Relaxed structures from a DFT study of these cases:
- a Si vacancy with added 3 H near the interface of Si4O5N2 on Si(001)
- a Si vacancy near the interface of Si4O5N2 on Si(001)

They can include metastable forms and reference structures, such as a clean host or a free molecule. Learned potentials proposed many of the starting structures, and made any amorphous part.

A periodic cell (H9N22O54Si153, charge +1), relaxed in r2SCAN:
238
Lattice="11.5491 0 0 0 11.5491 0 -0.5436 -0.5228 28.8671" pbc="T T T"
O 10.914 7.298 0.173
O 0.395 11.345 0.291
O 3.305 11.319 0.313
Si 10.302 11.417 0.489
Si 2.199 3.556 0.648
Si 9.298 3.845 0.567
O 5.151 6.022 0.583
Si 4.571 7.532 0.644
Si 4.946 11.25 0.618
Si 5.204 3.282 0.823
Si 9.466 7.447 1.006
Si 2.271 7.585 1.001
Si 1.847 11.346 1.106
Si 9.558 1.786 1.798
O 5.547 8.066 1.837
Si 5.471 5.236 2.028
Si 1.788 5.524 2.008
Si 9.547 9.581 1.951
Si 5.483 1.452 2.125
Si 1.836 1.821 2.217
Si 9.372 5.514 2.226
Si 5.529 9.659 2.277
Si 1.816 9.418 2.365
Si 7.579 1.713 3.244
Si 11.352 1.851 3.391
Si 7.382 5.604 3.407
Si 11.401 5.554 3.413
Si 7.611 9.65 3.377
Si 3.643 5.557 3.491
Si 11.336 9.451 3.498
Si 3.693 1.718 3.616
Si 3.683 9.562 3.728
Si 7.484 3.64 4.708
Si 7.49 7.607 4.689
Si 7.575 -0.069 4.802
Si 11.376 3.694 4.835
Si 11.35 7.493 4.794
Si 11.36 11.443 4.764
Si 3.691 3.68 4.896
Si 3.691 7.507 4.859
Si 3.634 11.444 5.038
Si 9.405 3.686 6.12
Si 9.4 7.524 6.113
Si 9.472 -0.111 6.168
Si 1.739 3.674 6.216
Si 5.635 3.663 6.193
Si 1.728 7.527 6.169
Si 5.633 7.55 6.168
Si 1.659 11.431 6.238
Si 5.651 11.422 6.206
Si 9.444 1.792 7.537
Si 5.641 5.615 7.528
Si 9.409 5.604 7.493
Si 1.698 9.469 7.516
Si 5.61 9.476 7.532
Si 9.436 9.473 7.479
Si 1.714 1.776 7.596
Si 5.616 1.763 7.577
Si 1.736 5.618 7.555
Si 3.64 9.49 8.847
Si 3.67 1.749 8.905
Si 7.534 1.758 8.916
Si 11.345 1.781 8.929
Si 3.69 5.622 8.892
Si 7.537 5.604 8.907
Si 11.331 5.606 8.881
Si 7.536 9.485 8.883
Si 11.341 9.48 8.876
Si 3.677 3.673 10.248
Si 3.652 7.587 10.222
Si 7.548 7.555 10.221
Si 11.338 7.558 10.21
Si 3.648 -0.176 10.261
Si 7.521 -0.159 10.288
Si 11.346 -0.156 10.275
Si -0.185 3.689 10.276
Si 7.519 3.673 10.258
Si 5.609 7.633 11.534
Si 1.731 -0.16 11.636
Si 5.565 -0.152 11.626
Si 1.762 3.645 11.622
Si 9.431 3.641 11.607
Si 5.594 3.671 11.614
Si 1.7 7.523 11.572
Si 9.452 7.601 11.606
Si 9.44 -0.154 11.67
Si 9.482 5.614 12.829
Si 5.564 5.695 12.813
Si 1.718 5.586 12.934
Si 1.629 9.432 12.937
Si 1.727 1.74 13.048
Si 5.56 1.748 13.011
Si 9.43 1.763 13.05
Si 5.744 9.497 12.993
Si 9.427 9.491 13.063
H 2.793 9.341 13.847
H 4.558 9.326 13.858
Si 7.521 5.781 14.037
Si 3.69 5.642 14.232
Si -0.224 5.428 14.257
Si -0.2 1.693 14.435
Si 7.467 1.731 14.39
Si 3.661 1.785 14.42
Si -0.197 9.422 14.389
Si 7.564 9.656 14.511
Si 7.333 3.876 15.288
H 3.836 10.221 15.344
Si -0.139 7.366 15.518
Si 7.562 7.57 15.561
Si 3.58 3.794 15.727
Si -0.188 -0.244 15.815
Si 11.247 3.595 15.83
Si 3.733 0.015 15.965
Si 7.617 0.007 16.078
Si 3.744 7.026 16.127
Si 9.049 3.87 16.784
Si 5.597 4.429 16.802
Si 9.491 7.09 16.801
Si 1.589 6.849 17.013
Si 5.893 6.809 16.994
Si 1.704 0.209 17.081
H 1.61 1.705 17.073
Si 1.664 4.318 17.082
Si 5.596 0.001 17.378
N 9.293 5.438 17.435
Si 9.685 -0.031 17.492
O 8.294 2.789 17.829
O 5.376 10.129 18.239
O 6.014 3.964 18.345
O 1.336 7.86 18.272
N 9.768 7.646 18.432
O 10.254 1.13 18.538
N 5.673 1.366 18.5
O 6.353 6.948 18.539
O 9.469 10.244 18.475
O 1.985 3.691 18.563
Si 6.898 2.628 18.667
Si 9.713 6.018 18.976
Si 1.844 -0.04 19.411
Si 9.388 8.951 19.446
O 11.156 5.47 19.469
N 3.563 -0.092 19.642
O 3.414 8.678 19.558
Si 4.431 9.951 19.578
Si 1.808 8.39 19.731
Si 4.544 1.329 19.847
Si 7.171 7.067 19.947
N 1.043 1.497 19.993
N 7.803 8.679 20.044
Si 10.862 1.332 20.055
Si 1.926 3.041 20.064
N 1.193 10.001 20.097
O 7.388 2.375 20.176
N 8.506 5.924 20.155
N 3.488 2.538 20.603
O 1.373 7.111 20.711
O 7.546 -0.278 20.818
Si 0.454 5.713 20.845
O 10.379 9.029 20.778
O 5.411 9.706 20.838
O 10.591 -0.004 20.913
O 10.134 2.512 20.899
O 1.332 4.306 20.985
H 6.144 6.836 20.96
Si 7.016 9.764 21.099
Si -0.109 10.206 21.214
Si 7.045 1.204 21.281
N 5.364 1.165 21.397
Si 9.028 5.65 21.769
N 10.76 5.874 22.049
H 2.889 0.546 22.116
Si 3.874 1.63 22.119
Si 9.26 2.68 22.286
O 8.627 4.163 22.253
O 8.01 1.653 22.493
O 8.105 6.72 22.558
O 7.325 9.291 22.628
O 0.525 10.399 22.698
Si 7.236 7.832 23.339
O 5.65 7.441 23.37
O 10.208 2.453 23.561
O 3.94 2.072 23.682
Si 10.972 6.169 23.741
H 1.211 4.677 23.781
O 10.816 7.753 24.083
Si 1.011 10.907 24.192
H 7.083 4.382 24.341
N 0.871 5.463 24.321
O 3.231 8.101 24.336
O 2.523 -0.059 24.381
O 9.645 5.544 24.458
O 0.07 0.576 24.665
Si 4.71 7.519 24.69
Si 3.582 1.048 24.942
N 7.844 7.756 24.935
Si 10.492 1.686 24.955
N 0.883 9.496 25.14
N 7.112 4.959 25.17
Si 8.387 6.09 25.33
O 4.921 0.281 25.428
O 4.602 6.032 25.369
Si 10.91 8.767 25.355
O 9.794 9.93 25.423
Si 2.204 8.513 25.546
O 9.204 0.937 25.59
N 5.384 8.624 25.824
O 10.986 2.815 25.984
Si 1.357 5.559 25.978
Si 7.063 8.838 26.047
N 7.276 10.559 26.022
O 3.025 1.952 26.16
Si 5.733 5.149 26.166
O 1.812 7.089 26.216
Si 8.902 11.029 26.233
O 2.484 4.479 26.404
Si 5.939 -0.075 26.659
O 10.877 7.929 26.732
O 2.966 9.391 26.655
N 5.1 3.676 26.793
Si 3.406 3.295 27.024
N 0.012 5.27 27.021
N 8.874 6.159 26.953
Si 4.459 9.107 27.174
O 6.5 1.303 27.305
Si -0.391 3.632 27.359
O 6.293 6.042 27.414
Si 10.462 6.522 27.436
O 7.457 8.387 27.564
O 9.23 11.024 27.825
Si 6.086 2.759 27.924
N 5.107 10.542 27.883
Si 7.625 6.799 27.953
O 0.734 2.833 28.189
O 4.377 7.892 28.219
O 9.906 3.613 28.347
O 7.441 3.457 28.465
H 1.207 7.314 28.516
N 3.197 2.992 28.737

A periodic cell (H9N22O54Si153, charge +1), relaxed in r2SCAN:
238
Lattice="11.5491 0 0 0 11.5491 0 -0.5436 -0.5228 28.8671" pbc="T T T"
O 10.913 7.298 0.173
O 0.395 11.345 0.29
O 3.305 11.319 0.313
Si 10.301 11.417 0.489
Si 2.199 3.556 0.648
Si 9.297 3.846 0.567
O 5.15 6.022 0.583
Si 4.571 7.532 0.644
Si 4.946 11.25 0.618
Si 5.203 3.282 0.823
Si 9.465 7.447 1.006
Si 2.27 7.585 1.001
Si 1.846 11.346 1.106
Si 9.557 1.786 1.798
O 5.546 8.066 1.837
Si 5.47 5.236 2.027
Si 1.788 5.524 2.007
Si 9.547 9.581 1.951
Si 5.483 1.452 2.125
Si 1.836 1.821 2.217
Si 9.371 5.514 2.226
Si 5.529 9.659 2.277
Si 1.815 9.418 2.365
Si 7.579 1.713 3.244
Si 11.351 1.851 3.391
Si 7.381 5.604 3.407
Si 11.401 5.555 3.413
Si 7.611 9.65 3.377
Si 3.643 5.557 3.49
Si 11.335 9.451 3.498
Si 3.692 1.718 3.616
Si 3.683 9.562 3.728
Si 7.484 3.64 4.708
Si 7.49 7.608 4.689
Si 7.575 -0.069 4.802
Si 11.376 3.694 4.835
Si 11.35 7.493 4.794
Si 11.359 11.443 4.764
Si 3.691 3.68 4.895
Si 3.691 7.507 4.859
Si 3.634 11.444 5.038
Si 9.405 3.686 6.119
Si 9.399 7.524 6.113
Si 9.471 -0.111 6.168
Si 1.739 3.674 6.216
Si 5.635 3.663 6.193
Si 1.727 7.527 6.169
Si 5.633 7.55 6.168
Si 1.659 11.431 6.238
Si 5.651 11.423 6.206
Si 9.444 1.792 7.537
Si 5.64 5.615 7.528
Si 9.409 5.604 7.493
Si 1.698 9.469 7.516
Si 5.61 9.476 7.532
Si 9.436 9.473 7.479
Si 1.714 1.776 7.596
Si 5.616 1.764 7.577
Si 1.735 5.618 7.555
Si 3.64 9.49 8.847
Si 3.669 1.749 8.905
Si 7.533 1.758 8.916
Si 11.345 1.781 8.929
Si 3.69 5.622 8.892
Si 7.536 5.604 8.907
Si 11.331 5.606 8.881
Si 7.535 9.485 8.883
Si 11.341 9.48 8.876
Si 3.677 3.673 10.247
Si 3.651 7.587 10.222
Si 7.547 7.555 10.221
Si 11.337 7.558 10.21
Si 3.648 -0.176 10.261
Si 7.521 -0.159 10.288
Si 11.346 -0.156 10.275
Si -0.185 3.689 10.276
Si 7.519 3.673 10.258
Si 5.609 7.633 11.534
Si 1.731 -0.16 11.636
Si 5.564 -0.151 11.626
Si 1.762 3.645 11.622
Si 9.431 3.641 11.607
Si 5.594 3.671 11.614
Si 1.7 7.523 11.572
Si 9.452 7.601 11.606
Si 9.44 -0.154 11.67
Si 9.481 5.614 12.829
Si 5.563 5.695 12.813
Si 1.717 5.586 12.934
Si 1.628 9.433 12.937
Si 1.726 1.74 13.048
Si 5.56 1.748 13.011
Si 9.43 1.763 13.05
Si 5.744 9.497 12.993
Si 9.426 9.491 13.063
H 2.792 9.342 13.848
H 4.558 9.327 13.857
Si 7.521 5.781 14.037
Si 3.689 5.642 14.232
Si -0.225 5.428 14.257
Si -0.201 1.693 14.435
Si 7.467 1.731 14.39
Si 3.661 1.785 14.42
Si -0.198 9.423 14.389
Si 7.564 9.656 14.511
Si 7.333 3.876 15.287
H 3.835 10.221 15.344
Si -0.139 7.366 15.518
Si 7.562 7.57 15.561
Si 3.58 3.794 15.727
Si -0.189 -0.244 15.815
Si 11.247 3.595 15.83
Si 3.732 0.015 15.965
Si 7.617 0.007 16.078
Si 3.744 7.027 16.127
Si 9.049 3.87 16.783
Si 5.597 4.429 16.802
Si 9.491 7.09 16.801
Si 1.589 6.85 17.012
Si 5.892 6.809 16.994
Si 1.704 0.209 17.081
H 1.61 1.705 17.073
Si 1.664 4.318 17.082
Si 5.595 0.002 17.378
N 9.293 5.438 17.435
Si 9.685 -0.031 17.492
O 8.293 2.789 17.829
O 5.376 10.129 18.239
O 6.014 3.964 18.345
O 1.336 7.861 18.272
N 9.767 7.646 18.432
O 10.253 1.131 18.538
N 5.672 1.366 18.5
O 6.353 6.948 18.539
O 9.469 10.244 18.475
O 1.984 3.691 18.563
Si 6.898 2.629 18.667
Si 9.712 6.018 18.975
Si 1.844 -0.04 19.411
Si 9.388 8.951 19.445
O 11.156 5.47 19.469
N 3.563 -0.092 19.642
O 3.414 8.678 19.558
Si 4.431 9.951 19.578
Si 1.808 8.39 19.731
Si 4.544 1.33 19.846
Si 7.171 7.067 19.947
N 1.043 1.497 19.993
N 7.803 8.679 20.044
Si 10.862 1.332 20.055
Si 1.925 3.041 20.064
N 1.192 10.001 20.097
O 7.387 2.375 20.176
N 8.506 5.924 20.154
N 3.487 2.538 20.603
O 1.373 7.111 20.711
O 7.546 -0.278 20.818
Si 0.454 5.713 20.845
O 10.379 9.03 20.778
O 5.411 9.706 20.838
O 10.59 -0.003 20.913
O 10.134 2.513 20.899
O 1.332 4.306 20.985
H 6.144 6.836 20.96
Si 7.016 9.764 21.099
Si -0.109 10.206 21.214
Si 7.044 1.204 21.281
N 5.364 1.165 21.397
Si 9.028 5.65 21.769
N 10.76 5.874 22.049
H 2.889 0.546 22.116
Si 3.874 1.631 22.119
Si 9.26 2.68 22.286
O 8.627 4.163 22.253
O 8.01 1.653 22.493
O 8.105 6.72 22.558
O 7.325 9.291 22.628
O 0.525 10.4 22.698
Si 7.236 7.832 23.339
O 5.649 7.441 23.37
O 10.208 2.453 23.561
O 3.939 2.072 23.682
Si 10.972 6.169 23.741
H 1.211 4.678 23.78
O 10.816 7.753 24.083
Si 1.011 10.907 24.192
H 7.082 4.382 24.341
N 0.87 5.463 24.321
O 3.231 8.101 24.336
O 2.523 -0.059 24.381
O 9.645 5.544 24.458
O 0.069 0.576 24.665
Si 4.71 7.519 24.69
Si 3.581 1.048 24.942
N 7.844 7.756 24.934
Si 10.491 1.686 24.955
N 0.883 9.496 25.14
N 7.112 4.958 25.17
Si 8.387 6.09 25.33
O 4.921 0.281 25.428
O 4.602 6.032 25.369
Si 10.91 8.767 25.355
O 9.794 9.93 25.423
Si 2.203 8.513 25.546
O 9.203 0.937 25.59
N 5.383 8.624 25.824
O 10.985 2.815 25.984
Si 1.357 5.559 25.978
Si 7.063 8.838 26.047
N 7.275 10.559 26.022
O 3.025 1.952 26.16
Si 5.733 5.149 26.166
O 1.811 7.089 26.216
Si 8.902 11.029 26.233
O 2.484 4.479 26.404
Si 5.939 -0.074 26.659
O 10.877 7.929 26.732
O 2.966 9.392 26.655
N 5.099 3.676 26.792
Si 3.406 3.295 27.024
N 0.012 5.271 27.021
N 8.874 6.159 26.953
Si 4.459 9.107 27.174
O 6.5 1.303 27.305
Si -0.391 3.632 27.359
O 6.293 6.042 27.414
Si 10.461 6.522 27.436
O 7.456 8.387 27.564
O 9.23 11.024 27.825
Si 6.086 2.759 27.924
N 5.107 10.542 27.883
Si 7.625 6.799 27.953
O 0.733 2.833 28.189
O 4.377 7.892 28.219
O 9.906 3.613 28.347
O 7.441 3.457 28.465
H 1.206 7.313 28.515
N 3.196 2.992 28.736

A periodic cell (H9N22O54Si153, charge +1), relaxed in r2SCAN:
238
Lattice="11.5491 0 0 0 11.5491 0 -0.5436 -0.5228 28.8671" pbc="T T T"
O 10.904 7.285 0.167
O 0.387 11.332 0.296
O 3.295 11.308 0.321
Si 10.293 11.409 0.49
Si 9.291 3.837 0.567
O 5.145 6.008 0.586
Si 4.563 7.518 0.645
Si 4.938 11.239 0.621
Si 2.189 3.546 0.656
Si 5.19 3.272 0.823
Si 9.458 7.434 1.002
Si 2.262 7.564 1.009
Si 1.837 11.332 1.113
Si 9.55 1.776 1.803
O 5.54 8.053 1.836
Si 5.462 5.222 2.032
Si 1.777 5.506 2.028
Si 9.537 9.567 1.95
Si 5.473 1.441 2.127
Si 1.826 1.807 2.227
Si 9.365 5.503 2.231
Si 5.52 9.645 2.279
Si 1.805 9.4 2.368
Si 7.569 1.699 3.249
Si 11.34 1.835 3.405
Si 11.385 5.532 3.436
Si 7.374 5.587 3.413
Si 7.602 9.633 3.378
Si 3.637 5.539 3.502
Si 11.323 9.431 3.502
Si 3.685 1.701 3.622
Si 3.674 9.542 3.73
Si 7.47 3.623 4.717
Si 7.478 7.592 4.695
Si 7.563 -0.087 4.804
Si 11.336 7.478 4.809
Si 11.347 11.42 4.772
Si 3.682 3.66 4.907
Si 11.354 3.667 4.866
Si 3.682 7.491 4.867
Si 3.626 11.422 5.041
Si 9.38 7.509 6.128
Si 1.732 3.648 6.232
Si 5.626 3.641 6.208
Si 9.372 3.656 6.154
Si 1.718 7.508 6.179
Si 5.623 7.533 6.178
Si 1.651 11.405 6.24
Si 5.641 11.399 6.21
Si 9.455 11.412 6.176
Si 5.631 5.597 7.537
Si 9.386 5.592 7.512
Si 1.691 9.449 7.527
Si 5.596 9.458 7.546
Si 9.411 9.457 7.501
Si 1.709 1.741 7.607
Si 5.603 1.733 7.587
Si 9.406 1.744 7.568
Si 1.729 5.598 7.564
Si 3.666 1.706 8.922
Si 11.329 1.767 8.922
Si 3.686 5.599 8.901
Si 7.512 5.587 8.935
Si 11.319 5.595 8.883
Si 3.63 9.468 8.866
Si 7.506 9.461 8.918
Si 11.327 9.473 8.879
Si 7.488 1.679 8.966
Si 3.682 3.639 10.243
Si 7.528 3.626 10.247
Si 3.649 7.563 10.237
Si 11.323 7.551 10.207
Si 11.311 -0.158 10.27
Si -0.181 3.674 10.267
Si 7.519 7.544 10.265
Si 3.636 11.335 10.304
Si 7.428 11.308 10.398
Si 1.693 -0.135 11.628
Si 5.613 3.569 11.585
Si 9.441 3.618 11.594
Si 1.767 3.651 11.611
Si 1.688 7.524 11.561
Si 5.572 7.573 11.605
Si 9.446 7.591 11.612
Si 9.414 -0.157 11.677
Si 5.441 11.223 11.828
Si 5.588 5.574 12.772
Si 9.505 5.59 12.809
Si 1.766 5.596 12.918
Si 1.629 9.453 12.902
Si 5.559 1.691 13.04
Si 1.742 1.765 13.05
Si 9.441 1.758 13.057
Si 9.403 9.494 13.05
Si 5.556 9.256 13.312
H 2.849 9.405 13.752
Si 7.546 5.731 14.004
Si -0.189 5.44 14.224
Si 3.752 5.702 14.207
Si -0.175 1.73 14.437
Si 7.487 1.712 14.395
Si 3.671 1.902 14.433
Si -0.203 9.468 14.368
Si 7.565 9.613 14.552
H 3.879 10.395 15.19
Si 7.372 3.849 15.298
Si 4.325 7.718 15.326
Si -0.129 7.404 15.454
Si 7.667 7.514 15.541
Si 3.66 3.909 15.729
Si -0.168 -0.211 15.807
Si -0.237 3.642 15.837
Si 3.763 0.121 15.94
Si 7.64 -0.004 16.084
H 2.876 7.804 16.138
Si 9.102 3.869 16.776
Si 5.677 4.483 16.808
Si 9.56 7.079 16.791
Si 5.935 6.823 16.904
Si 1.565 6.907 16.929
Si 1.73 0.238 17.062
H 1.608 1.733 17.069
Si 1.763 4.379 17.069
Si 5.617 0.04 17.366
N 9.337 5.439 17.425
Si 9.711 -0.016 17.489
O 8.337 2.8 17.829
O 1.437 7.899 18.202
O 5.385 10.164 18.213
O 6.074 4.008 18.36
N 9.81 7.654 18.418
O 10.278 1.144 18.535
N 5.698 1.401 18.493
O 6.336 7.054 18.475
O 9.518 10.252 18.464
O 2.036 3.756 18.563
Si 6.936 2.657 18.665
Si 9.725 6.025 18.965
Si 1.871 -0.01 19.39
Si 9.419 8.96 19.43
O 11.166 5.47 19.459
N 3.588 -0.061 19.63
O 3.445 8.704 19.553
Si 4.457 9.981 19.56
Si 1.842 8.418 19.697
Si 4.57 1.361 19.839
Si 7.163 7.103 19.883
Si 10.892 1.354 20.049
N 1.071 1.532 19.97
N 7.832 8.701 20.022
Si 1.956 3.077 20.054
N 8.499 5.949 20.123
N 1.214 10.022 20.062
O 7.422 2.386 20.172
N 3.511 2.564 20.603
O 1.374 7.136 20.654
O 7.578 -0.261 20.817
Si 0.463 5.734 20.829
O 10.407 9.043 20.765
O 5.441 9.735 20.814
O 10.632 0.016 20.909
O 10.161 2.527 20.899
H 6.142 6.865 20.901
O 1.351 4.335 20.98
Si 7.045 9.779 21.083
Si -0.078 10.217 21.194
Si 7.068 1.22 21.276
N 5.387 1.187 21.39
Si 9.022 5.672 21.739
N 10.761 5.9 22.028
H 2.911 0.557 22.103
Si 3.895 1.643 22.113
O 8.641 4.18 22.226
Si 9.277 2.699 22.278
O 8.028 1.672 22.492
O 8.095 6.725 22.542
O 7.335 9.297 22.613
O 0.559 10.389 22.678
Si 7.232 7.839 23.325
O 5.644 7.454 23.36
O 10.213 2.477 23.564
O 3.953 2.073 23.681
Si 10.965 6.176 23.727
H 1.198 4.677 23.77
O 10.81 7.758 24.079
Si 1.016 10.904 24.179
H 7.075 4.381 24.332
N 0.861 5.464 24.31
O 3.227 8.1 24.333
O 2.524 -0.056 24.374
O 9.639 5.549 24.442
O 0.061 0.569 24.634
Si 4.708 7.52 24.684
Si 3.583 1.048 24.938
Si 10.492 1.684 24.945
N 7.837 7.757 24.924
N 0.88 9.497 25.135
N 7.107 4.955 25.163
Si 8.381 6.09 25.317
O 4.916 0.277 25.432
O 4.601 6.03 25.357
Si 10.908 8.768 25.354
O 9.79 9.928 25.427
Si 2.198 8.509 25.543
O 9.204 0.935 25.582
N 5.379 8.619 25.825
O 10.996 2.798 25.986
Si 1.347 5.554 25.969
Si 7.059 8.836 26.043
N 7.271 10.557 26.024
O 3.02 1.951 26.155
Si 5.728 5.145 26.159
O 1.804 7.084 26.21
Si 8.898 11.03 26.233
O 2.474 4.476 26.399
Si 5.933 -0.08 26.663
O 10.875 7.925 26.729
O 2.961 9.383 26.656
N 5.092 3.674 26.793
N 8.867 6.157 26.941
Si 3.397 3.293 27.022
N 0.003 5.263 27.013
Si 4.453 9.098 27.175
O 6.492 1.299 27.309
Si -0.399 3.625 27.358
O 6.286 6.037 27.408
Si 10.454 6.517 27.428
O 7.454 8.381 27.559
O 9.225 11.029 27.825
Si 6.075 2.755 27.926
Si 7.62 6.791 27.945
N 5.1 10.533 27.886
O 0.717 2.83 28.203
O 4.365 7.881 28.22
O 9.887 3.606 28.333
O 7.426 3.452 28.476
H 1.198 7.282 28.521
N 3.183 2.986 28.736

A periodic cell (H9N22O54Si153, charge +1), relaxed in r2SCAN:
238
Lattice="11.5491 0 0 0 11.5491 0 -0.5436 -0.5228 28.8671" pbc="T T T"
O 10.905 7.298 0.172
O 3.293 11.331 0.319
O 0.385 11.353 0.296
Si 10.29 11.423 0.487
Si 2.189 3.559 0.649
Si 9.289 3.849 0.566
O 5.134 6.025 0.587
Si 4.559 7.537 0.646
Si 4.936 11.254 0.615
Si 5.192 3.283 0.823
Si 9.457 7.451 1.001
Si 2.257 7.592 1.003
Si 1.835 11.355 1.111
Si 9.546 1.792 1.8
O 5.53 8.07 1.845
Si 9.536 9.586 1.948
Si 5.457 5.238 2.029
Si 1.776 5.53 2.011
Si 5.471 1.455 2.128
Si 1.822 1.83 2.227
Si 9.361 5.52 2.225
Si 5.516 9.665 2.278
Si 1.803 9.425 2.369
Si 7.567 1.722 3.246
Si 11.335 1.863 3.399
Si 7.37 5.613 3.405
Si 11.385 5.563 3.416
Si 7.599 9.659 3.374
Si 3.63 5.563 3.494
Si 11.32 9.464 3.5
Si 3.682 1.725 3.62
Si 3.67 9.572 3.73
Si 7.47 3.651 4.709
Si 7.476 7.618 4.687
Si 7.562 -0.06 4.803
Si 11.356 3.707 4.848
Si 11.336 7.505 4.796
Si 11.342 11.454 4.772
Si 3.677 3.688 4.901
Si 3.677 7.517 4.859
Si 3.62 11.452 5.043
Si 9.379 3.703 6.134
Si 9.383 7.54 6.115
Si 1.643 -0.105 6.242
Si 9.451 -0.096 6.178
Si 1.724 3.687 6.22
Si 5.625 3.675 6.195
Si 1.713 7.538 6.17
Si 5.62 7.56 6.166
Si 5.639 11.434 6.206
Si 5.626 5.628 7.529
Si 9.39 5.631 7.506
Si 1.679 9.48 7.516
Si 5.594 9.486 7.529
Si 9.421 9.486 7.487
Si 1.698 1.79 7.599
Si 5.602 1.774 7.577
Si 9.427 1.804 7.553
Si 1.722 5.632 7.557
Si 3.625 9.503 8.841
Si 3.657 1.775 8.902
Si 7.507 1.785 8.932
Si 11.331 1.802 8.937
Si 3.679 5.632 8.892
Si 7.51 5.628 8.923
Si 11.317 5.618 8.884
Si 7.509 9.497 8.892
Si 11.325 9.492 8.885
Si 3.618 -0.157 10.242
Si 3.619 7.602 10.214
Si 11.322 7.566 10.213
Si 7.527 -0.155 10.299
Si 11.336 -0.139 10.273
Si -0.191 3.709 10.286
Si 3.667 3.691 10.257
Si 7.509 3.7 10.275
Si 7.531 7.586 10.251
Si 1.717 -0.128 11.636
Si 5.516 -0.071 11.628
Si 1.756 3.676 11.634
Si 5.584 3.723 11.623
Si 9.427 3.651 11.615
Si 1.681 7.524 11.577
Si 5.543 7.64 11.575
Si 9.442 7.592 11.623
Si 9.44 -0.149 11.684
Si 9.473 5.61 12.857
Si 5.529 5.716 12.88
Si 1.68 9.453 12.906
Si 5.916 9.571 12.867
Si 5.564 1.816 13.031
Si 1.738 5.606 12.965
Si 1.735 1.771 13.054
Si 9.442 1.766 13.053
Si 9.446 9.483 13.06
H 2.957 9.386 13.676
Si 7.512 5.776 14.063
Si -0.22 5.429 14.264
Si 3.672 5.748 14.327
Si -0.187 1.701 14.441
Si 7.489 1.733 14.382
Si 3.663 1.913 14.432
Si -0.149 9.399 14.405
Si 7.555 9.629 14.574
H 4.043 10.466 14.993
Si 7.329 3.854 15.308
Si -0.117 7.347 15.549
Si 7.507 7.533 15.623
H 3.669 8.766 15.622
Si -0.158 -0.25 15.803
Si -0.274 3.593 15.848
Si 3.592 3.877 15.755
Si 3.805 0.091 15.873
Si 7.641 0.017 16.078
Si 3.717 7.357 16.073
Si 9.069 3.857 16.774
Si 5.634 4.424 16.828
Si 9.487 7.086 16.796
Si 1.768 0.143 17.036
H 1.705 1.643 17.05
Si 1.631 6.819 17.02
Si 5.792 6.756 17.02
Si 1.668 4.346 17.103
Si 5.612 0.003 17.361
N 9.298 5.428 17.427
Si 9.716 -0.049 17.486
O 8.317 2.762 17.814
O 5.368 10.123 18.197
O 1.32 7.833 18.279
O 6.048 3.946 18.376
N 9.776 7.633 18.428
O 10.273 1.114 18.529
N 5.692 1.349 18.497
O 9.48 10.229 18.464
O 1.993 3.664 18.564
O 6.307 6.947 18.559
Si 6.926 2.608 18.665
Si 9.716 6.005 18.968
Si 1.863 -0.064 19.39
Si 9.397 8.935 19.439
O 11.154 5.45 19.472
O 3.416 8.667 19.537
Si 4.438 9.935 19.547
N 3.58 -0.103 19.628
Si 1.811 8.369 19.721
Si 4.56 1.317 19.841
Si 7.161 7.053 19.934
Si 10.881 1.315 20.047
N 1.06 1.469 19.972
N 7.813 8.663 20.033
Si 1.936 3.021 20.058
N 8.505 5.915 20.147
N 1.203 9.988 20.088
O 7.427 2.338 20.168
N 3.497 2.518 20.604
O 1.381 7.093 20.716
O 7.562 -0.301 20.82
Si 0.46 5.696 20.841
O 10.388 9.018 20.772
O 5.421 9.693 20.805
O 10.598 -0.016 20.907
O 10.159 2.498 20.895
O 1.335 4.284 20.984
H 6.165 6.833 20.981
Si 7.023 9.743 21.084
Si -0.098 10.195 21.203
Si 7.065 1.183 21.277
N 5.383 1.157 21.392
Si 9.029 5.636 21.757
N 10.761 5.862 22.046
H 2.919 0.515 22.114
Si 3.889 1.612 22.113
O 8.637 4.146 22.242
Si 9.276 2.666 22.275
O 8.031 1.634 22.49
O 8.109 6.694 22.571
O 7.317 9.268 22.617
O 0.531 10.39 22.692
Si 7.232 7.812 23.331
O 5.644 7.424 23.373
O 10.219 2.448 23.557
O 3.942 2.061 23.677
Si 10.967 6.162 23.736
H 1.244 4.708 23.767
O 10.803 7.747 24.079
Si 1.009 10.898 24.186
H 7.078 4.373 24.346
N 0.867 5.465 24.324
O 3.225 8.092 24.34
O 2.52 -0.067 24.383
O 9.649 5.534 24.469
O 0.067 0.563 24.667
Si 4.705 7.511 24.69
Si 3.578 1.043 24.938
Si 10.492 1.678 24.949
N 7.837 7.748 24.931
N 0.877 9.487 25.137
N 7.109 4.951 25.174
Si 8.384 6.084 25.326
Si 10.903 8.76 25.35
O 4.916 0.278 25.431
O 4.596 6.027 25.375
O 9.788 9.923 25.427
Si 2.197 8.506 25.548
O 9.201 0.933 25.585
N 5.378 8.62 25.823
O 10.981 2.805 25.986
Si 1.351 5.557 25.979
Si 7.058 8.834 26.04
N 7.27 10.556 26.022
O 3.021 1.948 26.156
Si 5.729 5.145 26.167
O 1.812 7.084 26.23
Si 8.897 11.027 26.229
O 2.476 4.475 26.407
Si 5.935 -0.077 26.658
O 10.873 7.923 26.729
O 2.96 9.389 26.656
N 5.093 3.672 26.795
Si 3.399 3.29 27.021
N 0.005 5.266 27.022
N 8.866 6.155 26.953
Si 4.453 9.105 27.171
O 6.495 1.299 27.311
Si -0.4 3.628 27.356
O 6.285 6.037 27.419
Si 10.454 6.519 27.433
O 7.45 8.386 27.559
O 9.222 11.029 27.824
Si 6.078 2.755 27.924
Si 7.617 6.798 27.948
N 5.099 10.542 27.884
O 0.72 2.831 28.196
O 4.372 7.895 28.224
O 9.895 3.612 28.344
O 7.429 3.457 28.471
H 1.191 7.322 28.519
N 3.186 2.991 28.737
